Computed values

reaction Ir(acac)2* + O* → Ir(acac)* + CH3C(O)2CHC(CH3)O* on Ir(111), acac: acetylacetonate by rev-vdW-DF2 (remark: this method puts whole depositions too far uphill) → ΔE of reaction with adsorbates at infinite separation -0.01 eV
Rh/TaN/Rh sandwich with fcc (111) metal and a 4-plane B1 TaN(001) interlayer, stacking sequence from the bottom, 15:10:15 surface-cell match, coherency strain at most 2.2%, relative azimuthal rotation of close-packed rows between neighbours 4° then 4°, twin relationship between the leads by r2SCAN + Landauer transport (remark: this method missed its lab check on sharp joins of pure metals; an idealized interface; it has moments that may be an artifact) → AR 5.10 fΩ m², average reflection probability R 91.8 %, Landauer G/A 0.1802 ×10¹⁵ S/m²
aqueous-phase oxidation of SiH2(OH)-Si(OH)3 (a model cluster for silicon) by HO2⁻ at the Si-Si bond, 3 additional explicit water molecules, 1 M etchant, stepwise oxidation by PBE0-D3(BJ)/SMD//B3LYP-D4 (remark: this method missed its lab check) → overall free-energy barrier ΔG‡ (25 °C, largest climb from the reactants or any earlier minimum) 36.0 kJ mol⁻¹, log₁₀(k_TST/s⁻¹) per bond (25 °C, [etchant] = 1 M) 6.5
Ti(0001) with 5.1 Cl per nm² on its terrace, etch step *TiCl + *Cl → TiCl2(g) (the Ti is an adatom, and takes Cl from the terrace), 1.19 nm² cell by transition-state theory on RPBE//r2SCAN+rVV10 (remark: not checked against measurements; its electronic state is in doubt; r2SCAN+rVV10's magnetism here may be an artefact; the products lie above the transition state; the saddle may be that of another motion) → decimal logarithm of the rate constant for surmounting the barrier (s⁻¹) at T = 25 °C 9.4, decimal logarithm of the rate constant for surmounting the barrier (s⁻¹) at T = 250 °C 10.6, decimal logarithm of the rate constant for surmounting the barrier (s⁻¹) at T = 600 °C 11.3
Ru(0001), with a quarter layer of O in hcp hollows (2×2), surface O atom (bonded to 3 Ru, and to Ti of the adsorbate; 0.3 Å above the adsorbate-free surface's top heavy atom; one of 2 alike) beside the adsorbed product of the step Ti(NMe2)4 → Ti(NMe2)3* + NMe2*, coverage 0.99 per nm² by PBEsol ΔSCF on r2SCAN+rVV10 geometries (remark: its lab check passed, but had no case like this; the product may have lower forms) → O 1s XPS peak position on a Fermi-referenced binding-energy scale calibrated with one measured line 530.86 eV
surface dissociation step N2(ad) → 2 N(ad) on molybdenum(110) with a pre-existing oxygen coverage of 10.7 atoms per nm², 1.12 nm² surface supercell by rev-vdW-DF2 (remark: this method missed its lab check on clean surfaces' barriers; the layer has a lower arrangement that the search missed; the barrier may be far too high, as the path may not begin at the reactant's lowest pose; the layer rearranges into a higher form than its reference, and a lower one may exist) → ETS − EIS, with the adsorbed reactant as initial state 1.16 eV, transition-state energy referenced to the vapour-phase reactant 0.49 eV, ΔETS relative to the clean surface (gas-phase reference for both) 1.48 eV
anatase TiO2 with 1 Ba for Ti and 2 Ta for Ti in 8 formula units, lowest arrangement found, stress-free, space group P2 by HSE06 on r2SCAN+rVV10 geometries (remark: not checked against measurements) → calculated bandgap energy 3.43 eV
HfVSi (No. 129), r2SCAN-relaxed structure by r2SCAN+SOC + Boltzmann transport with a constant relaxation time (remark: the same calculation in r2SCAN missed its lab check on Hall coefficients for a constant mean free path; so anisotropic that a polycrystal's value can lie far from the mean) → normal Hall coefficient at 295 K (low field along a, negative for n-type conduction) 2.59 ×10⁻¹⁰ m³/C, 295 K low-field ordinary Hall coefficient (B along c, electrons negative, holes positive) -0.111 ×10⁻¹⁰ m³/C, 295 K ordinary Hall coeff. (low field, avg. over directions, − for electrons, + for holes) 1.69 ×10⁻¹⁰ m³/C
β-phase Si3N4(0001) covered by 6.0 OH and 6.0 NH per nm², reaction aniline → NHPh* + H* (by N-H scission, opening one of the surface's Si-N bonds), 1.50 nm² supercell, gas pressure 10 Pa by transition-state theory on HSE06-D3(BJ)//r2SCAN+rVV10 (remark: r2SCAN+rVV10 missed its lab check on sticking probabilities; the slab has a lower form; with estimated vibrations) → log10 of the surface reaction rate constant relative to the adsorbed state, k in s⁻¹, T = 250 °C -14.7
amorphous InGaZnO4 (cooled at 270 K/ps), Ga atom (bonded to 4 O; 3.50 Å from the defect) at an O vacancy (charge 0; the missing O was bonded to 2 In and 1 Ga; nearest metals In at 1.7 Å, In at 1.8 Å, Ga at 2.4 Å, Ga at 3.5 Å and In at 3.7 Å) by r²SCAN (remark: not checked against measurements; a learned potential made the glass; includes a lasting rearrangement of the glass; with the core hole its sign may differ) → initial-state Ga 1s core-level binding energy shift relative to the Ga average in the defect-free film -0.08 eV, initial-state Ga 1s core-level shift (CLS) from the same atom's binding energy in the pristine structure 0.15 eV
gas-phase electron-impact dissociative ionization SiH3(SH) + e⁻ → SH⁺ + SiH3 + 2e⁻ by r2SCAN-D4//ωB97X-D3(BJ) (remark: not checked against measurements) → thermochemical onset at 0 K 13.93 eV
gaseous O2, name: oxygen by ωB97X-D3(BJ) → Hirshfeld charge q(O) per atom 0.00 e, spin population (Hirshfeld) of each oxygen atom 1